| Crystal | System | Method | Remark | Electric quadrupole coupling constant C_Q of the O-17 nucleus [MHz] |
|---|---|---|---|---|
| InGaZnO4 in the amorphous state | O atom (bonded to 1 In, 1 Ga and 1 Zn; 3.77 Å from the defect) at interstitial H (charge -1; as H on metal; nearest metals Zn at 1.8 Å, In at 2.0 Å, Ga at 2.8 Å, Ga at 3.1 Å and In at 3.2 Å) | LAK on r2SCAN geometries | such values missed their lab check; a learned potential made the glass; usually not the lowest form at this charge; the sign means little, as η is near 1 | -3.18 |